Simulation summary

At the DFT (r2SCAN) level, the (110) surface of Cs2AgRhF6 in Fm-3m (12.4 Å film) shows a surface energy of 0.4 J/m2.

At the DFT (r2SCAN) level, the (101) surface of Ti2Ge in I4/mcm (15.6 Å film) shows a surface energy of 2.0 J/m2.

According to MS-PBEl, the (11-20) surface of HfNiP in P63/mmc (3.7 Å film) (remark: doubtful: it includes the strain energy of another functional's geometry) has a surface energy of 2.0 J/m2.

According to DFT (PBEsol), a Ti₆CSb₂(101) slab in Fm3̄m, No. 225 (t_film = 9.6 Å) has a surface energy of 1.5 J/m2.

At the DFT (PBEsol) level, an AuAsTe₄(010) slab in C2/m, No. 12 (t_film = 8.4 Å) shows a surface energy of 0.5 J/m2.

According to hybrid DFT (HSE06), an AuZn₅(101̄0) slab in P6̄2m, No. 189 (t_film = 12.4 Å) (remark: doubtful: it includes the strain energy of another functional's geometry) has a surface energy of 1.0 J/m2.

At the hybrid DFT (HSE06) level, the (001) surface of HfMoGe in Pnma (12.4 Å film) (remark: doubtful: it includes the strain energy of another functional's geometry) shows a surface energy of 2.4 J/m2.

At the DFT (PBEsol) level, a β-Sr₂GeN₂(110) slab (t_film = 4.8 Å) shows a surface energy of 0.7 J/m2.

At the mBEEF level, a Hf₂NiSi₂(100) slab in P4/mbm, No. 127 (t_film = 9.2 Å) (remark: doubtful: it includes the strain energy of another functional's geometry) shows a surface energy of 2.2 J/m2.

According to hybrid DFT (HSE06), a Zr₄SnPN₂(112̄0) slab in P6̄m2, No. 187 (t_film = 5.0 Å) (remark: doubtful: it includes the strain energy of another functional's geometry) has a surface energy of 1.7 J/m2.

According to rMS-RPBEl, the (110) surface of AuSn4Sb3 in Pmn21 (12.0 Å film) (remark: doubtful: it includes the strain energy of another functional's geometry) has a surface energy of 0.3 J/m2.

At the DFT (PBEsol) level, the (110) surface of PtNi2CuAl4 in P4mm (8.2 Å film) shows a surface energy of 1.5 J/m2.

At the optB88-vdW level, a Na₅H₄F(110) slab in C2/m, No. 12 (t_film = 9.5 Å) (remark: doubtful: it includes the strain energy of another functional's geometry) shows a surface energy of 0.7 J/m2.

According to optPBE-vdW, a Cd₃Zn₂S₂Se₃(112̄0) slab in R3m, No. 160 (t_film = 8.2 Å) (remark: doubtful: it includes the strain energy of another functional's geometry) has a surface energy of 0.4 J/m2.

At the DFT (r2SCAN) level, a SrCaCr₂O₈(100) slab in I4̄m2, No. 119 (t_film = 7.4 Å) shows a surface energy of 0.3 J/m2.

At the PET-OMAD-S (machine-learned potential) level, a NbAlC(110) slab in P4/nmm, No. 129 (t_film = 11.1 Å) shows a surface energy of 1.4 J/m2.

According to DFT (r2SCAN), an orthorhombic YNiO₃ perovskite(100) slab (t_film = 8.2 Å) has a surface energy of 1.5 J/m2.

At the N12 level, a MnFe(112̄0) slab in P6̄m2, No. 187 (t_film = 6.1 Å) (remark: doubtful: it includes the strain energy of another functional's geometry) shows a surface energy of 3.4 J/m2.

According to hybrid DFT (HSE06), a MoCoP(100) slab in Pnma, No. 62 (t_film = 5.7 Å) (remark: doubtful: it includes the strain energy of another functional's geometry) has a surface energy of 3.2 J/m2.

According to DFT (PBEsol), a Rh₃In(100) slab in Pmmn, No. 59 (t_film = 9.0 Å) has a surface energy of 1.7 J/m2.

At the r2SCAN+SOC level, a BaZnO₂(100) slab in Pnma, No. 62 (t_film = 9.0 Å) (remark: doubtful: it includes the strain energy of another functional's geometry) shows a surface energy of 1.0 J/m2.

According to PET-OMat-S (machine-learned potential), a Ca₄Rh₂Zn₃(001) slab in C2/m, No. 12 (t_film = 13.1 Å) has a surface energy of 0.3 J/m2.

At the PET-OMat-S (machine-learned potential) level, an ordered In₀.₂₅Al₀.₇₅As(112̄0) slab in P3m1, No. 156 (t_film = 6.1 Å) shows a surface energy of 0.6 J/m2.

At the DFT (r2SCAN) level, an Y₃AlN(110) slab in Cmcm, No. 63 (t_film = 13.6 Å) shows a surface energy of 1.2 J/m2.